First-principles data

Crystal; System; Functional; Remark; O–N bond length [Å]; Largest harmonic vibrational wavenumber with only the defect atoms free to move [1/cm]; QTAIM charge of that O atom [e]; QTAIM charge of that N atom [e]
one N atom replacing one O atom in a-InGaZnO4 cooled at a rate of 270 K ps⁻¹; charge +1, as N bonded to an O, with O bonded to In at 2.19 Å, In at 2.38 Å, and N bonded to Ga at 1.95 Å, Ga at 1.99 Å, In at 2.24 Å; r²SCAN; a learned potential made the glass; 1.504; 778; -0.86; -0.92